formula	symmetry	system	theory	remark	result
HfZrO4	Pc	Fe on Hf's site, net spin 5 μB at charge +1 and 6 μB at charge 0	HISS + one-dimensional multiphonon theory with HSE06 coupling	the same atoms are lower as another defect; the spin is unsure; the host also self-traps holes; such values missed their lab check badly, and real capture can be far faster	σ_p (direct multiphonon, 300 K, q = 0) 1.1e-15 cm²
zinc-blende InP	F-43m	P on In's site, net spin 1 μB at charge +1 and 0 μB at charge 0, in a metastable form at charge 0	HSE06 + one-dimensional multiphonon theory	such values missed their lab check badly, and real capture can be far faster	direct multiphonon electron capture cross-section at 300 K, charge state +1 4.4e-13 cm²; direct multiphonon electron capture cross-section at 150 K, charge state +1 1.1e-12 cm²; direct multiphonon electron capture cross-section at 450 K, charge state +1 2.5e-13 cm²; electron capture coefficient C_n at 300 K by direct multiphonon capture, initial charge state +1 1.8e-05 cm³/s; E_σ for electron capture near 300 K, initial charge state q = +1 -0.04 eV
α-quartz SiO2	P3221	Ge on Si's site next to interstitial Na, net spin 0 μB at charge +1 and 1 μB at charge 0, in a metastable form at charge +1	DD-r2SCAN + one-dimensional multiphonon theory with HSE06 coupling	one charge is never the lowest (negative U); one vibration describes it poorly; from an extrapolated curve; near or past the s-wave limit, so it only shows fast capture; such values missed their lab check badly, and real capture can be far faster	direct multiphonon electron capture cross-section at 300 K, charge state +1 1.1e-11 cm²
wurtzite GaN	No. 186	complex formed by F on the N site and S on the N site (FN–SN), net spin moment: 0 μB for charge +3, 1 μB for charge +2, metastable defect configuration for charge +3	DD-r2SCAN + one-dimensional multiphonon theory with HSE06 coupling	one charge is never the lowest (negative U); the pair isn't bound at some charges; one vibration describes it poorly; the repulsion is overstated; such values missed their lab check badly, and real capture can be far faster	σ_p (direct multiphonon, 300 K, q = +2) 1.8e-21 cm²
wurtzite ZnO	-	complex formed by Cu on the Zn site and a missing O atom (CuZn–VO), spin-polarized, total moment 1 μB at charge state +2 and 0 μB at charge state +1	HISS + one-dimensional multiphonon theory with HSE06 coupling	such values missed their lab check badly, and real capture can be far faster	direct multiphonon electron capture cross-section at 300 K, charge state +2 2.6e-14 cm²
α-Al2O3	R-3c	F on O's site, net spin 0 μB at charge +1 and 1 μB at charge 0	DD-r2SCAN + one-dimensional multiphonon theory with HSE06 coupling	one charge is never the lowest (negative U); from an extrapolated curve; other routes probably dominate; such values missed their lab check badly, and real capture can be far faster	direct multiphonon electron capture cross-section at 300 K, charge state +1 1.4e-15 cm²
beta-Ga2O3	No. 12	complex formed by C on the O site and a H interstitial defect (C_O–H_i), O site type: 3 × Ga at mean 1.91 Å, spin polarization 1 μB at q = 0 and 0 μB at q = -1	r2SCAN + one-dimensional multiphonon theory with HSE06 coupling	one charge is never the lowest (negative U); other routes probably dominate; depends on where the coupling is taken; such values missed their lab check badly, and real capture can be far faster	direct multiphonon electron capture cross-section at 300 K, charge state 0 8.8e-19 cm²
rhombohedral LaAlO3	R-3c	Ca on La's site, net spin 1 μB at charge 0 and 0 μB at charge -1	HSE06 + one-dimensional multiphonon theory	from an extrapolated curve; near or past the s-wave limit, so it only shows fast capture; such values missed their lab check badly, and real capture can be far faster	σ_p (direct multiphonon, 300 K, q = -1) 1.2e-14 cm²; σ_p (direct multiphonon, 150 K, q = -1) 9.4e-15 cm²; σ_p (direct multiphonon, 450 K, q = -1) 1.4e-14 cm²; C_p (300 K, direct multiphonon capture, defect charge q = -1 before capture) 8.6e-08 cm³/s; local Arrhenius activation energy of the cross-section for capturing a hole at charge -1, near 300 K 0.01 eV